Nb4Mo [I4/m], (110) face, thickness t = 15.4 Å
functional: HSE06
calculated Eg: 0.00 eV